First-principles data

According to r2SCAN-D4//PBE0-D3(BJ), the gas-phase reaction SnHCl3 → SnCl3 + H has a bond dissociation enthalpy at 298 K of 275.9 kJ/mol.
According to PBE0-D3(BJ)//ωB97X-D3(BJ), the gas-phase ion-pair formation e⁻ + SnMe3(OiPr) → SnMe3⁻ + OiPr⁺ (rearranged) + e⁻ (remark: not checked against measurements) has a thermochemical threshold energy at 0 K of 7.57 eV.
At the binary-encounter-Bethe (BEB) theory on Hartree-Fock orbitals with an ωB97M-V threshold level, gaseous GeCl2(OiPr) (name: dichloro(isopropoxo)germanium) (remark: not checked against measurements) shows a total electron-impact ionization cross section at 10 eV of 0.0979 Å², a total electron-impact ionization cross section at 12 eV of 0.291 Å², a total electron-impact ionization cross section at 15 eV of 1.61 Å², a total electron-impact ionization cross section at 20 eV of 5.57 Å², a total electron-impact ionization cross section at 30 eV of 11.5 Å² and a total electron-impact ionization cross section at 50 eV of 16.6 Å².
At the PBEsol on HSE06 geometries level, a Co interstitial defect (Co(i)) in baddeleyite-type HfO2 (charge 0, spin 1/2, about C1 symmetry, nucleus: Co with 4 O at 1.92 to 2.16 Å and 5 Hf at 2.60 to 2.75 Å, part of the defect and with the most spin) shows a net spin on the atom (in its Voronoi cell) of 1.058 electrons.
According to LDA, a 5-layer stack of WSe2 in AbA CaC AbA CaC AcA stacking (stacking written from the bottom layer up, anion sites capitalized) (remark: not checked against measurements) has a spacing between the facing atomic planes of layers 1 and 2 (from the bottom) of 3.083 Å, a spacing between the facing atomic planes of layers 2 and 3 (from the bottom) of 3.089 Å, a spacing between the facing atomic planes of layers 3 and 4 (from the bottom) of 3.089 Å and a spacing between the facing atomic planes of layers 4 and 5 (from the bottom) of 3.065 Å.
According to rev-vdW-DF2, an adlayer of NH on Si-terminated PtSi(011) (axes b < a < c) (1.58 nm² cell) (remark: not checked against measurements; the surface itself rearranges; lies above a mixture of thinner and denser layers in rev-vdW-DF2; may be far too high, as forms that rebuild the surface were set aside) has a mean formation energy per adsorbate (2.5 per nm², against NH3(g) and H2(g)) of 0.39 eV.
At the binary-encounter-Bethe (BEB) theory on Hartree-Fock orbitals with an ωB97M-V threshold level, gaseous Rh(PF3)2 (name: bis(trifluorophosphine)rhodium) (remark: not checked against measurements; its ionization threshold is unsure; Hartree-Fock's electronic state may differ from DFT's) shows a total electron-impact ionization cross section at 10 eV of 0.161 Å², a total electron-impact ionization cross section at 12 eV of 0.613 Å², a total electron-impact ionization cross section at 15 eV of 1.63 Å², a total electron-impact ionization cross section at 20 eV of 3.48 Å², a total electron-impact ionization cross section at 30 eV of 7.90 Å² and a total electron-impact ionization cross section at 50 eV of 12.7 Å².
According to HISS, substitutional C on the Si site with added H near the SiO2/4H-SiC{0001} interface (5.8 Å deep in 4H-SiC, interface 1, Si-face (0001) 4H-SiC/SiO2) (remark: one site in one model; shallow levels aren't counted; the passivant doesn't stay bonded at the defect) has a stable charge with the Fermi level at the VBM of 4H-SiC of 1 e and a stable charge with the Fermi level at the CBM of 4H-SiC of -1 e.
At the RPBE + defect scattering theory level, substitutional Ir on the Al site (Ir(Al)) in tetragonal CuAl2 (I4/mcm) (remark: not checked against measurements) shows a residual resistivity in the dilute limit (averaged over directions) of 11.6 μΩ cm per at.%.
According to rev-vdW-DF2//r2SCAN+rVV10, SF6 adsorbed on F-terminated Si(100)-(2×1) with one F per dimer atom (coverage 0.85 per nm², reacted: split into SF4 (unbound) and 2 × F (on Si), 2 S-F bonds opened) (remark: not checked against measurements; other products may be lower) has a reactive adsorption energy from the gas (negative if exothermic) of -4.17 eV.
According to LDA, polar orthorhombic (Pca21) Hf0.5Zr0.5O2 with Y on 3.12% of the cation sites and H on 1.56% of the anion sites (stress-free, one quasi-random Zr16Hf15YO63H cell, single domain, axis 1 the long one and 3 along the polarization as counted from fluorite) (remark: not checked against measurements) has a piezoelectric constant e33 of -1.59 C/m², a piezoelectric constant e31 of -1.13 C/m², a piezoelectric constant e32 of -1.50 C/m², a piezoelectric constant e15 of -0.14 C/m² and a piezoelectric constant e24 of 0.72 C/m².
According to RPBE, H segregant at the Ta-terminated Mo(110)/WC-type TaN(0001) coincidence interface (one solute per 1.05 nm² of interface, lattice-matched at 15:14 surface cells with a 0.4° twist, mismatch strain of 1.4% and -0.7% taken up by TaN) (remark: the same calculation in r2SCAN missed its lab check; an idealized interface, with no sites tried inside the TaN) has a Rice-Wang change in the work of separation per solute atom (negative if embrittling) (solute on the TaN fracture surface) of -1.20 eV.